(101)-oriented alpha-cristobalite SiO2 with 4.9 Q3 Si-OH surface sites per nm², band of the bend of OH bonded to Si (the lower in wavenumber of 2 such; one mode per cell) at the reacting site after the step O-SiH2I* + H2O → O-SiH2(OH)* + HI (earlier: SiH2I2 binds at O-H and loses I as HI), slab model with a cell area of 1.6 nm² by rev-vdW-DF2 (remark: not checked against measurements; the product may have lower forms) -> integrated IR absorption intensity per cell, polarised along the surface normal 18 km/mol